Simulation summary

2H-AlN, Ge_Al-Hf_Al, charge +1, spin 1/2, about C1 symmetry, nucleus: Al with 4 N at 1.88 to 1.90 Å, 5.3 Å from the atom with the most spin by HSE06 hybrid DFT (remark: this charge is never the stable one; the isotropic part lacks core polarization) → isotropic ²⁷Al HFCC 17.3 MHz, ²⁷Al anisotropic hyperfine constant b (A∥ = a + 2b) 0.94 MHz